{"compound": "TiSiO4", "space_group": "Pmc21", "method": "MACE-MPA-0+D3(BJ) (machine-learned potential)", "bulk modulus [GPa]": 25}
{"compound": "Al4In2N5As", "space_group": "Cm", "method": "PET-OMat-S (machine-learned potential)", "bulk modulus [GPa]": 131}